First-principles data

Compound	Symmetry	System	Method	Remark	Result
wurtzite GaN	-	pair made of a silicon dopant on a gallium site and interstitial hydrogen, net spin 1 μB at charge +1 and 0 μB at charge 0	r2SCAN	one charge is never the lowest (negative U); the pair isn't bound at some charges; such barriers missed their lab check, and real ones can be far lower	ΔE_b for electron capture, q = +1 (classical, from potential energy curves along the configuration coordinate) 0.05 eV; Marcus barrier for electron capture in charge state +1 0.07 eV; classical barrier for hole capture at charge state 0 (configuration-coordinate diagram) 0.01 eV; Marcus barrier for hole capture in charge state 0 0.01 eV
ZnGaInO4	No. 10	pair made of a tin dopant on an indium site and antisite zinc on the gallium sublattice, with its cations ordered, on the In site with 6 O neighbours at a mean 2.19 Å, net spin 1 μB at charge +1 and 0 μB at charge 0	HISS	such values missed their lab check	vertical transition energy for radiative electron capture, initial charge state +1 1.83 eV; vertical hole photoionization energy of the defect in charge state +1 2.21 eV
a single Zr adatom at an A step (with a square microfacet) of Pt(111)	-	-	PBEsol	the adatom is metastable, as it's lower once it enters or rearranges the surface	E_step − E_terrace (adatom at the lower step edge) -1.486 eV
the reaction CH3OH* → CH3* + OH* on Mo(110) precovered with 2.3 (EtCp) per nm²	-	1.75 nm² cell	harmonic transition-state theory on r2SCAN+rVV10//rev-vdW-DF2	the same calculation in rev-vdW-DF2 missed its lab check on clean surfaces' barriers	lg(k_fwd/s⁻¹) at 200 °C 2.3; lg(k_fwd/s⁻¹) at 300 °C 4.0; lg(k_fwd/s⁻¹) at 400 °C 5.3; log10 of the reverse rate constant in s⁻¹ at 300 °C, per site at unit coverages -15.2; log10 of the reactive sticking coefficient at 300 °C, neglecting site blocking by the layer -7.4
gas-phase proton-transfer reaction Ti(OH)2Cl2 + H2O → Ti(OH)3Cl + HCl	-	-	transition-state theory with Eckart tunneling on r2SCAN-D4//ωB97X-D3(BJ)	the same calculation in ωB97M-V missed its lab check on rates	log10 k at 100 °C (high-pressure limit, k in cm³ molecule⁻¹ s⁻¹) -15.9; log10 k at 200 °C (high-pressure limit, k in cm³ molecule⁻¹ s⁻¹) -15.4; log10 k at 300 °C (high-pressure limit, k in cm³ molecule⁻¹ s⁻¹) -15.0; log10 k at 400 °C (high-pressure limit, k in cm³ molecule⁻¹ s⁻¹) -14.7
α-cristobalite SiO2(101) with 4.9 Q³ silanols/nm²	-	N atom (in C9H17N2O3Ti; bonded to 2 C and Ti; one of 2 alike) of the adsorbed product of the step O-Ti(C5H5)(NMe2)2* + O3 → O-Ti(NMe2)2(C5H5O3)* (earlier: TiCp(NMe2)3 binds at O-H and loses NMe2 as HNMe2), coverage 0.61 per nm²	PBEsol ΔSCF on r2SCAN+rVV10 geometries	not checked against measurements; the product may have lower forms	core-level N 1s binding-energy shift (relative to N bonded to 2 C and Ti in gaseous TiCp(NMe2)3) 0.90 eV
gaseous Ru(CO)2(tBu-dad)	-	name: dicarbonyl(1,4-di-tert-butyl-1,4-diazabutadiene)ruthenium	ωB97M-V//ωB97X-D3(BJ)	-	Ru 4d contribution to the orbital occupied by the extra electron at the optimized anion geometry 78 %; Ru 5s contribution to the orbital occupied by the extra electron at the optimized anion geometry 18 %; RMS radius of the excess-electron orbital in the relaxed anion 1.4 Å
excess Be atom in non-crystalline Ru50Ta50	-	relaxed from the largest voids, mean over sites	PBEsol on r2SCAN geometries	not checked against measurements; a learned potential made the glass	incorporation energy with respect to bulk Be -0.55 eV; solution energy at the transition state of the lowest-barrier hop (bulk Be reference) 0.71 eV
excess Na atom in non-crystalline Ru72B28	-	relaxed from the largest voids, mean over sites	RPBE on r2SCAN geometries	not checked against measurements; a learned potential made the glass	incorporation energy with respect to bulk Na 2.79 eV
initial complex of Ta(CH3)3Cl2 with Zn(C2H5)2 on the gas-phase ligand-exchange pathway to Ta(C2H5)(CH3)2Cl2 + Zn(C2H5)(CH3)	-	singlet	ωB97X-D3(BJ)	-	Zn–C separation for the bond created by the reaction 3.26 Å; Mayer bond order (MBO) of the Zn–C bond created during the reaction 0.04
an O vacancy near the interface of amorphous La2O3 on amorphous HfO2	-	2.2 Å into the amorphous HfO2 from interface 2, at a site bonded to 4 Hf	r2SCAN	one site in one model; a metastable level in HSE06; the glass itself may hold the carrier; the same calculation in HSE06 missed its lab check	(0/-1) charge transition level above the a-La2O3 VBM 3.32 eV; (-1/-2) charge transition level above the a-La2O3 VBM 3.37 eV
dissociation of adsorbed Ir(CH2CHCH2)(CO)3 into adsorbed Ir(CH2CCH2)(CO)3 and H on CH2CHCH2-precovered Ir(111) (3.1 CH2CHCH2 per nm²)	-	1.61 nm² cell	harmonic transition-state theory on r2SCAN+rVV10//rev-vdW-DF2	the same calculation in rev-vdW-DF2 missed its lab check on clean surfaces' barriers; the barrier may be far too high, as the path may not begin at the reactant's lowest pose; may be too fast, as any rise to the separated fragments isn't counted	log10 of the reactive sticking coefficient at 300 °C, neglecting site blocking by the layer 0.0